DFT results

| formula | symmetry | case | theory | result |
|---|---|---|---|---|
| Sc3BiSbTe | P2/c | 2 + 2 superlattice | r2SCAN | near-Fermi-level density of states (DOS, window half-width ≈ 0.4 eV) 0.437 states/eV per atom |
| Cd4S2SeTe | I-4 | - | HSE06 | computed E_g 1.67 eV |
| Ir5WTa6 | Cmmm | - | SevenNet-0 (machine-learned potential) | Θ_D (elastic) 188.6 K |
| Ti2PSe2 | - | 2D form, two layers, parallel, Se over P | TM | E_vac − E_F 5.33 eV |
| B2 CoGa | Pm-3m | - | WC | computed E_g 0.00 eV |
| Pd2Te | P63/mmc | - | optPBE-vdW | computed E_g 0.00 eV |
| W3Mo3Ta2 | Pmmn | 2 + 2 superlattice | PBEsol | mean atomic volume 15.9 A^3/atom |
| InHg2LiSe2S2 | P-4 | 2 + 2 superlattice | PBEsol | hole effective mass m_h* harmonically averaged over directions 0.262 mₑ |